First-principles data

rev-vdW-DF2 run on reaction Al(C2H5)* + H* → Al* + C2H6* on Al/Cu-terminated η2-CuAl(001) (axes b < c < a) finished: Al-C distance in the transition state (breaking bond) = 2.26 Å, C-H distance in the transition state (forming bond) = 1.53 Å, magnitude of the transition state's imaginary frequency (rigid slab) = 1290 cm-1, net Bader charge on the adsorbate in the transition state = -0.33 e, zero-point correction to the forward barrier = -0.02 eV